Simulation summary

compound & space group & system & method & remark & result \\
\hline
ZrAl$_3$ & No. 12 & Sc dopant on a Zr site ($\mathrm{Sc_{Zr}}$), 1 in 8 & PET-MAD-S 1.6 (machine-learned potential) & - & substitutional energy 0.35 eV \\
NiAu$_6$Cu$_5$ & No. 71 & (001) facet, 17.9 Å film & HSE03 & - & DOS near E$_F$ (about ±0.2 eV) 0.268 states/eV per atom \\
Ga$_4$N$_2$AsSb & No. 115 & neutral Ga antisite on the As site ($\mathrm{Ga_{As}}$), 32-atom cell, from the pure elements & MACE-MPA-0 (machine-learned potential) & doubtful: it relaxed to a cell whose proportions differ from the given one's by over 8% & E$_f$ 0.55 eV \\
HfNbSn2S8 & - & neutral S vacancy (site 5 of 8) in a sheet, 36-atom cell & HSE06 & doubtful & work function 5.42 eV \\
TiAg2Al & Fm-3m & - & PBEsol+DMFT & - & maximum PM-phase persistent d-shell moment 0.288 μB; maximum instantaneous local moment of a d shell 1.716 μB; effective mass enhancement 1.265 \\
cubic spinel CuRh$_2$O$_4$ & - & Se dopant on an O site ($\mathrm{Se_{O}}$), 1 in 16 & SevenNet-0 (machine-learned potential) & - & substitutional energy 1.91 eV \\
ordered Sn$_{0.5}$Ge$_{0.25}$Si$_{0.25}$ & No. 24 & - & PET-MAD-S 1.6 (machine-learned potential) & - & bulk elastic modulus 54 GPa \\
Ta3Mo & I4/mmm & (100) surface, 11.5 Å film & GGA-PBEsol & - & work function 4.78 eV \\